Calculated properties

Crystal  Case  Method  Remark  Result
(2×1)-reconstructed Si(100) carrying one Br on every dimer atom  etch step (*Si)2(*SiBr)SiBr + HBr(g) → (*Si)(*SiBr)SiBr2 + *SiH (HBr breaking the Si-Si back bond), simulation cell with a 1.18 nm² cross-section parallel to the surface  r²SCAN+rVV10  not checked against measurements  pre-reaction adsorption energy, negative for a bound state -0.21 eV; best-site reaction energy, ΔEr, with the separated reactants as the zero of energy 0.54 eV
α-cristobalite SiO2(101) slab with a surface concentration of 4.9 F atoms per nm²  etch step (*O)SiF3 + CH3F(g) → *OCH3 + SiF4(g) (CH3F breaking the last Si-O back bond; once the site has reacted with 2 HF), simulation cell with a 1.63 nm² cross-section parallel to the surface  RPBE//r²SCAN+rVV10  not checked against measurements  pre-reaction adsorption energy, negative for a bound state 0.10 eV; reaction energy ΔE = E(separated products) − E(separated reactants) -0.50 eV; reaction energy before product desorption, relative to the separated reactants -0.27 eV; E_des of the gaseous product -0.23 eV